At the r2SCAN+U+rVV10 level, ScCrO2Br2 (space group Pmm2, no. 25) shows a minimum chromium–oxygen bond distance d_min of 2.01 Å, a minimum scandium–oxygen bond distance d_min of 2.04 Å, a minimum chromium–bromine bond distance d_min of 2.49 Å and a minimum scandium–bromine bond distance d_min of 2.64 Å.
According to r2SCAN+U, Li4PuO4 (space group C2/m, no. 12) has a minimum lithium–oxygen bond distance d_min of 1.89 Å and a minimum plutonium–oxygen bond distance d_min of 2.15 Å.
At the r2SCAN level, Sc5Pd6In (space group Immm, no. 71) shows a minimum scandium–palladium bond distance d_min of 2.78 Å and a minimum palladium–indium bond distance d_min of 2.92 Å.
At the r2SCAN+U level, KVO(AsO4) (space group Pna21, no. 33) shows a minimum arsenic–oxygen bond distance d_min of 1.67 Å, a minimum vanadium–oxygen bond distance d_min of 1.67 Å and a minimum potassium–oxygen bond distance d_min of 2.66 Å.
According to r2SCAN, La2CrN3 (space group C2/c, no. 15) has a minimum chromium–nitrogen bond distance d_min of 1.83 Å and a minimum lanthanum–nitrogen bond distance d_min of 2.52 Å.
According to r2SCAN, Hf2Ni3Si4 (space group Cmce, no. 64) has a minimum nickel–silicon bond distance d_min of 2.27 Å and a minimum hafnium–silicon bond distance d_min of 2.76 Å.
According to r2SCAN, Ba6IrPdAg2 (space group R3) has a minimum barium–iridium bond distance d_min of 3.04 Å, a minimum barium–palladium bond distance d_min of 3.21 Å and a minimum barium–silver bond distance d_min of 3.37 Å.
At the r2SCAN level, Hf3SiC2 (space group P63/mmc, no. 194) shows a minimum hafnium–carbon bond distance d_min of 2.25 Å and a minimum hafnium–silicon bond distance d_min of 2.81 Å.
According to r2SCAN, AlTc3O12 (space group R3c, no. 161) has a minimum technetium–oxygen bond distance d_min of 1.67 Å and a minimum aluminum–oxygen bond distance d_min of 1.88 Å.
According to r2SCAN+rVV10, KLaCdBr6 (space group P-31c, no. 163) has a minimum cadmium–bromine bond distance d_min of 2.78 Å, a minimum lanthanum–bromine bond distance d_min of 2.95 Å and a minimum potassium–bromine bond distance d_min of 3.23 Å.
According to r2SCAN, Ca4Bi2O9 (space group P21/c, no. 14) has a minimum bismuth–oxygen bond distance d_min of 2.05 Å and a minimum calcium–oxygen bond distance d_min of 2.25 Å.
At the r2SCAN+U level, MnSO4 (space group C2/c, no. 15) shows a minimum sulfur–oxygen bond distance d_min of 1.48 Å and a minimum manganese–oxygen bond distance d_min of 2.11 Å.
At the r2SCAN level, YMgPd4Zn2 (space group R-3m, no. 166) shows a minimum magnesium–palladium bond distance d_min of 2.56 Å, a minimum palladium–zinc bond distance d_min of 2.66 Å and a minimum yttrium–palladium bond distance d_min of 2.87 Å.
At the r2SCAN level, La2Pt3AuGa4 (space group P-4m2, no. 115) shows a minimum platinum–gallium bond distance d_min of 2.48 Å, a minimum gold–gallium bond distance d_min of 2.58 Å and a minimum lanthanum–gallium bond distance d_min of 3.34 Å.
At the r2SCAN level, D-type Ho2S3 shows a minimum holmium–sulfur bond distance d_min of 2.62 Å.
At the r2SCAN level, Ca2Si3 (space group Cmcm, no. 63) shows a first-neighbor distance r(Si–Si) of 2.30 Å and a minimum calcium–silicon bond distance d_min of 3.05 Å.
At the r2SCAN level, Fe4Zn5 (space group I4/mmm, no. 139) shows a first-neighbor distance r(Fe–Fe) of 2.49 Å and a first-neighbor distance r(Zn–Zn) of 2.53 Å.
According to r2SCAN, YIr2P (space group I41/amd) has a minimum iridium–phosphorus bond distance d_min of 2.24 Å and a minimum yttrium–iridium bond distance d_min of 2.97 Å.
At the r2SCAN level, ScHf3Zr3N8 (space group R-3m, no. 166) shows a minimum scandium–nitrogen bond distance d_min of 2.18 Å, a minimum hafnium–nitrogen bond distance d_min of 2.24 Å and a minimum zirconium–nitrogen bond distance d_min of 2.27 Å.
At the r2SCAN level, Mg2ZnGa3 (space group Cm, no. 8) shows a first-neighbor distance r(Ga–Ga) of 2.51 Å, a minimum zinc–gallium bond distance d_min of 2.57 Å and a minimum magnesium–gallium bond distance d_min of 2.70 Å.
According to r2SCAN, BaPt3P (space group P4/nmm, no. 129) has a minimum platinum–phosphorus bond distance d_min of 2.30 Å and a minimum barium–platinum bond distance d_min of 3.08 Å.
At the r2SCAN+U+rVV10 level, KMgVBr6 (space group C2/c) shows a minimum vanadium–bromine bond distance d_min of 2.54 Å, a minimum magnesium–bromine bond distance d_min of 2.65 Å and a minimum potassium–bromine bond distance d_min of 3.21 Å.
According to r2SCAN, YCuZn2 (space group Cmcm, no. 63) has a minimum copper–zinc bond distance d_min of 2.53 Å and a minimum yttrium–copper bond distance d_min of 2.77 Å.
According to r2SCAN, MgAlF5 (space group P212121) has a minimum aluminum–fluorine bond distance d_min of 1.74 Å and a minimum magnesium–fluorine bond distance d_min of 1.90 Å.
At the r2SCAN level, YAg2GeSe4 (space group Cm) shows a minimum germanium–selenium bond distance d_min of 2.51 Å, a minimum silver–selenium bond distance d_min of 2.77 Å and a minimum yttrium–selenium bond distance d_min of 2.78 Å.
At the r2SCAN+rVV10 level, AgBiCl4 (space group C2/c, no. 15) shows a minimum bismuth–chlorine bond distance d_min of 2.62 Å and a minimum silver–chlorine bond distance d_min of 2.70 Å.
According to r2SCAN, TaMnRh6 (space group P4/mmm, no. 123) has a minimum manganese–rhodium bond distance d_min of 2.71 Å, a first-neighbor distance r(Rh–Rh) of 2.71 Å and a minimum tantalum–rhodium bond distance d_min of 2.72 Å.
According to r2SCAN, La2Pd3AgSi4 (space group P-4m2, no. 115) has a minimum palladium–silicon bond distance d_min of 2.45 Å, a minimum silver–silicon bond distance d_min of 2.56 Å and a minimum lanthanum–silicon bond distance d_min of 3.26 Å.
According to r2SCAN, RhPd2Pt9 (space group P4/mmm, no. 123) has a first-neighbor distance r(Pt–Pt) of 2.76 Å, a minimum rhodium–platinum bond distance d_min of 2.76 Å and a minimum palladium–platinum bond distance d_min of 2.77 Å.
According to r2SCAN, CoNi3Rh2 (space group C2/m, no. 12) has a first-neighbor distance r(Ni–Ni) of 2.51 Å, a minimum cobalt–rhodium bond distance d_min of 2.53 Å and a minimum nickel–rhodium bond distance d_min of 2.53 Å.
At the r2SCAN level, Rh2Pt4Sb (space group C2/m, no. 12) shows a first-neighbor distance r(Pt–Pt) of 2.72 Å and a minimum rhodium–antimony bond distance d_min of 2.74 Å.
At the r2SCAN level, Y4Ir3 (space group R-3m, no. 166) shows a minimum yttrium–iridium bond distance d_min of 2.93 Å.